First-principles data

Task: estimate the r2SCAN meta-GGA result for Gd2C (R-3m).
Answer: density of states within about 0.2 eV of the Fermi level 0.419 states/eV per atom, mean Fermi velocity 3.428 10⁵ m/s, spin polarisation near the Fermi level 5.46 %, shear modulus (Hill average) 27.00 GPa, Young's modulus (Hill average) 68.60 GPa and elastic constant C11 133.9 GPa

Task: estimate the TM result for AgCu8 (P-31m) (+0.5% uniaxial strain along [1-100]) (remark: doubtful: the k-mesh, or the interpolation on it, may be too coarse).
Answer: density of states within about 0.2 eV of the Fermi level 0.271 states/eV per atom

Q: What does DFT (PBEsol) give for Mg2PdAl (P4/mmm) (-3.6% axial strain in the [100] direction)?
A: The density of states within about 0.2 eV of the Fermi level is 0.333 states/eV per atom, the mean Fermi velocity is 9.262 10⁵ m/s, the energy relative to the unstrained cell is 2.353 meV/atom and the uniaxial stress, positive in tension is -1.093 GPa.

Task: estimate the SCAN result for GeSi8C (R3m) (remark: doubtful).
Answer: density of states within about 0.2 eV of the Fermi level 0.043 states/eV per atom

Task: estimate the r2SCAN meta-GGA result for Ni3P2 (P-4m2).
Answer: density of states within about 0.2 eV of the Fermi level 0.717 states/eV per atom

Q: What does DFT (PBEsol) give for HFeOSe (Pm)?
A: The density of states within about 0.2 eV of the Fermi level is 0.485 states/eV per atom and the largest spin moment on one atom is 2.896 μB.

Task: estimate the DFT (PBEsol) result for Ta2W3Ga (Cmmm).
Answer: density of states within about 0.2 eV of the Fermi level 0.630 states/eV per atom

Q: What does BEEF-vdW give for RuI3 (P-31m)?
A: The density of states within about 0.2 eV of the Fermi level is 0.999 states/eV per atom, the spin polarisation near the Fermi level is -70.55 % and the largest spin moment on one atom is 0.661 μB.

Task: estimate the r2SCAN meta-GGA result for YCoIn5 (P4/mmm) (+0.8% axial strain in the [001] direction).
Answer: density of states within about 0.2 eV of the Fermi level 0.329 states/eV per atom, energy relative to the unstrained cell 0.485 meV/atom and uniaxial stress, positive in tension 0.841 GPa

Q: What does MS2 give for CrRhGa (P3m1)?
A: The density of states within about 0.2 eV of the Fermi level is 0.652 states/eV per atom, the spin polarisation near the Fermi level is 67.29 % and the largest spin moment on one atom is 3.034 μB.

Q: What does DFT (PBEsol) give for LaTeSe2O (P4/nmm) (biaxial ε_∥ = +1.5%, (001) plane)?
A: The density of states within about 0.2 eV of the Fermi level is 0.176 states/eV per atom and the mean in-plane stress, positive in tension is 2.547 GPa.

Q: What does vdW-DF-cx give for LuMoN2 (R-3m)?
A: The density of states within about 0.2 eV of the Fermi level is 0.403 states/eV per atom and the mean Fermi velocity is 4.400 10⁵ m/s.

Q: What does SCAN give for Y2MnZn4Ga3 (P-4m2)?
A: The density of states within about 0.2 eV of the Fermi level is 0.344 states/eV per atom, the spin polarisation near the Fermi level is -4.47 % and the largest spin moment on one atom is 3.889 μB.

Task: estimate the DFT-LDA result for Sn3SiC (Ima2).
Answer: density of states within about 0.2 eV of the Fermi level 0.346 states/eV per atom

Q: What does HISS give for ScRh4Al3 (R-3m) (with the lattice vectors of ScRh4Ga3)?
A: The density of states within about 0.2 eV of the Fermi level is 0.156 states/eV per atom.

Q: What does r2SCAN meta-GGA give for LaY2RhPd2Ge3 (Amm2)?
A: The density of states within about 0.2 eV of the Fermi level is 0.396 states/eV per atom.

Q: What does r2SCAN meta-GGA give for MoOs3 (Pmmn) ((100) plane strained biaxially by +1.5%, remaining dimensions unchanged)?
A: The density of states within about 0.2 eV of the Fermi level is 0.763 states/eV per atom, the energy relative to the unstrained cell is 17.23 meV/atom and the mean in-plane stress, positive in tension is 12.26 GPa.

Task: estimate the DFT (PBEsol) result for BaBiSeS (R3m) (on the lattice of CaBiSeS).
Answer: density of states within about 0.2 eV of the Fermi level 0.516 states/eV per atom and mean Fermi velocity 4.518 10⁵ m/s

Q: What does r2SCAN+rVV10 give for PdAuIn (I4mm) (-0.75% axial strain in the [001] direction)?
A: The density of states within about 0.2 eV of the Fermi level is 0.339 states/eV per atom and the mean Fermi velocity is 11.02 10⁵ m/s.

Task: estimate the DFT-LDA result for CoNiAl2 (Pmma).
Answer: density of states within about 0.2 eV of the Fermi level 0.556 states/eV per atom

Task: estimate the r2SCAN meta-GGA result for Nb3Fe2Cu (P4/mmm).
Answer: density of states within about 0.2 eV of the Fermi level 0.830 states/eV per atom, spin polarisation near the Fermi level 34.31 % and largest spin moment on one atom 1.911 μB

Q: What does TPSS give for Cu3SO4F (P-43m)?
A: The density of states within about 0.2 eV of the Fermi level is 0.806 states/eV per atom.

Q: What does TPSS give for SrCaNb2O6 (P4/mmm)?
A: The density of states within about 0.2 eV of the Fermi level is 0.249 states/eV per atom.

Task: estimate the DFT (PBEsol) result for Cd3SnMgSe5 (R3m).
Answer: density of states within about 0.2 eV of the Fermi level 0.101 states/eV per atom

Task: estimate the HSEsol result for Zr2IrGa3 (R-3m).
Answer: density of states within about 0.2 eV of the Fermi level 0.383 states/eV per atom

Task: estimate the r2SCAN meta-GGA result for CsCl-type CoSi (Pm-3m) (+0.8% axial strain in the [001] direction) (remark: doubtful: the average over energy may be far from the value at the Fermi level itself, and can even change the other way).
Answer: density of states within about 0.2 eV of the Fermi level 0.510 states/eV per atom

Task: estimate the vdW-DF3-opt2 result for NaCl-type CdTe ((111) plane strained biaxially by +1.5%, remaining dimensions unchanged).
Answer: density of states within about 0.2 eV of the Fermi level 0.503 states/eV per atom, mean Fermi velocity 5.385 10⁵ m/s, energy relative to the unstrained cell 3.521 meV/atom and mean in-plane stress, positive in tension 1.576 GPa

Task: estimate the GAM result for CrFeH (Pmma) (+1.5% biaxial strain in the (100) plane, other dimensions held).
Answer: density of states within about 0.2 eV of the Fermi level 0.866 states/eV per atom, energy relative to the unstrained cell 5.666 meV/atom and mean in-plane stress, positive in tension 8.798 GPa

Q: What does DFT (PBEsol) give for Sr2Cu3O5 (Cmmm) (biaxial ε_∥ = -2%, (010) plane)?
A: The density of states within about 0.2 eV of the Fermi level is 0.305 states/eV per atom, the energy relative to the unstrained cell is 5.742 meV/atom and the mean in-plane stress, positive in tension is -3.648 GPa.

Q: What does PBEsol+SOC give for EuAgAl3 (I4mm)?
A: The density of states within about 0.2 eV of the Fermi level is 1.298 states/eV per atom, the largest spin moment on one atom is 6.449 μB and the largest orbital moment on one atom, in size is 0.483 μB.

Q: What does r2SCAN meta-GGA give for Mn2Fe3Ni2 (I4mm) (remark: doubtful: the average over energy may be far from the value at the Fermi level itself, and can even change the other way)?
A: The density of states within about 0.2 eV of the Fermi level is 0.847 states/eV per atom.

Q: What does r2SCAN+rVV10 give for CoPt5Zn4 (P4/mmm) ((001) plane strained biaxially by +1%, remaining dimensions unchanged)?
A: The density of states within about 0.2 eV of the Fermi level is 0.328 states/eV per atom, the spin polarisation near the Fermi level is -30.91 % and the largest spin moment on one atom is 2.263 μB.